Simulation summary

Compound; System; Functional; Remark; Result
H_i close to the Si(001)–SiO2 boundary; 2.7 Å from interface 1 in a-SiO2, bonded to 1 O for q = +1 and to 1 Si for q = -1; TASK; "one site in one model; one charge is only metastable; its depth differs with its charge; the same calculation in HSE06 missed its lab check"; transition level above valence band of Si (+1/0) 1.11 eV
a Si vacancy near the interface of HfO2/SiO2 on Si(110); 0.6 Å into the Si from interface 4, the lower (110) face of Si against SiO2, at a site bonded to 1 O + 3 Si; TASK; "one site in one model; a metastable level in HSE06; includes a wider rearrangement of the stack; not converged with the cell's size; the same calculation in HSE06 missed its lab check"; transition level above valence band of Si (+2/+1) 0.04 eV